Task: estimate the r2SCAN+rVV10 with HSE06 band edges result for the point defect Mo$_{Nb}$ in cubic NbAu$_{3}$Te$_{4}$ (space group P-43m) (growth conditions giving the lowest defect formation energy).
Answer: energy of defect formation with the Fermi level at the gap centre 1.43 eV

Task: estimate the r2SCAN+rVV10 with HSE06 band edges result for Ni on Ga's site in InGaAlSb3 (space group Imm2).
Answer: ZPL (h⁺ capture at q = -2) 0.74 eV, reorganization energy for hole capture by the q = -2 defect 0.10 eV, mean phonon energy ħω for hole capture at q = -2 17 meV, S (Huang–Rhys, lower bound) for h⁺ capture at q = -2 6.0, classical hole capture barrier (q = -2) 0.98 eV and luminescence band maximum for radiative capture of a hole by the defect with charge -2 0.64 eV

Task: estimate the r2SCAN result for a random alloy of GdGa$_{0.75}$Al$_{0.25}$O$_{3}$ (space group Pnma).
Answer: formation energy -3.09 eV per atom

Q: What does HSE06 give for the (101) facet of L-SbOF (space group Pnma) (outermost layer F, subsurface Sb, from the bulk band edges)?
A: The IP is 6.01 eV.

Q: What does r2SCAN+U give for the (010) surface of MnP2O7 (space group P21/c) (ending in O over O)?
A: The theoretical surface band gap is 1.51 eV.

Task: estimate the r2SCAN with HSE06 band edges result for the point defect H$_{i}$ in trigonal CsK$_{2}$HoP$_{2}$O$_{8}$ (space group P-3m1) (growth conditions giving the lowest defect formation energy).
Answer: energy of defect formation with the Fermi level at the gap centre 1.33 eV

Q: What does r2SCAN with HSE06 band edges give for the point defect Sn$_{Ga}$ in zinc-blende GaN (space group F-43m) (growth conditions giving the lowest defect formation energy)?
A: The energy of defect formation with the Fermi level at the gap centre is 1.28 eV.

Task: estimate the r2SCAN result for the (010) facet of orthorhombic Ta$_{2}$SrO$_{6}$ (space group Pnma) (outermost layer half a layer of SrO$_{2}$, subsurface O, from the bulk band edges).
Answer: IP 6.54 eV

Q: What does r2SCAN+U give for the (100) facet of cubic VZrF$_{6}$ (space group Fm-3m) (outermost layer half a layer of F, subsurface ZrVF$_{4}$, 2 F and ZrVF$_{4}$)?
A: The site-projected magnetic moment of the outermost V atoms is 2.22 μB.

Task: estimate the r2SCAN+rVV10 result for a random alloy of GeS$_{0.5}$Se$_{1.5}$ (space group I-42d).
Answer: formation energy -0.32 eV per atom

Task: estimate the r2SCAN result for the dilute point defect C$_{Si}$ in triclinic Ti$_{4}$GeSi$_{7}$ (space group P-1) (remark: with a chemical potential of -0.05 eV for the replaced atom).
Answer: solution energy relative to the elemental solute 2.12 eV

Task: estimate the r2SCAN result for the H$_{i}$-N$_{i}$ complex in 4H-SiC (space group P6$_{3}$mc) (remark: N_i can rearrange into a lower defect).
Answer: pairing energy for (H$_{i}$-N$_{i}$) (q = +1) from H$_{i}$ (q = +1) + N$_{i}$ (q = 0) (positive means attraction) 2.07 eV and pairing energy for (H$_{i}$-N$_{i}$) (q = 0) from H$_{i}$ (q = +1) + N$_{i}$ (q = -1) (positive means attraction) 3.47 eV